formula & case & method & remark & common logarithm of the fraction of sites occupied by the intact molecule at equilibrium at 250 °C, disregarding reactions \\
\hline
a-SiO$_2$ with an OH site density of 4.1 sites/nm² & benzotriazole adsorbed, 1.45 nm² supercell, gas pressure 10 Pa & transition-state theory on ωB97M-V//r2SCAN+rVV10 & not checked against measurements; one patch of a glass that a learned potential made; the slab has a lower form & -1.6 \\